{"formula": "AlN(0001) surface terminated by NH2 on three quarters of the top Al and by NH3 on the remaining quarter", "case": "reaction Mo(PhEt)2 → Mo(PhEt)* + PhEt (Mo(PhEt)2 = bis(ethylbenzene)molybdenum), 1.00 nm² cell", "xc": "HSE06-D3(BJ)//r2SCAN+rVV10", "remark": "r2SCAN+rVV10 missed its lab check on barriers; a lower path may exist; a structure isn't fully relaxed; from a constrained structure, not a true saddle; the polar slab has an unscreened field", "TS energy relative to separated reactants [eV]": 0.52}
{"formula": "loss of NH2 from WF(NH2) to give WF in the gas phase", "xc": "CCSD(T)//ωB97X-D3(BJ)", "remark": "not checked against measurements; a ground state's spin is unsure", "dissociation energy at 0 K [eV]": 4.44}
{"formula": "reaction TiClBr2(g) → TiBr2(g) + Cl(g)", "xc": "r2SCAN-D4//ωB97X-D3(BJ)", "remark": "not checked against measurements", "dissociation energy at 0 K [eV]": 4.65}
{"formula": "InGaZnO4 in the amorphous phase", "case": "O atom (bonded to 1 In, 1 Ga and 1 Zn; 2.77 Å from the defect) at an O vacancy holding one H (charge +1; as H on metal; the missing O was bonded to 1 In, 1 Ga and 1 Zn; nearest metals Ga at 2.0 Å, Zn at 2.0 Å, In at 2.5 Å, Zn at 3.2 Å and In at 3.4 Å)", "xc": "DFT-r2SCAN", "remark": "not checked against measurements; a learned potential made the glass; without the cell's charged background, about 0.2 eV higher per unit of positive charge; with the core hole its sign may differ", "initial-state oxygen 1s core-electron binding energy minus its mean value in the film without defects [eV]": -0.51, "initial-state O 1s core-level binding energy shift relative to the same atom in the defect-free structure [eV]": -0.09}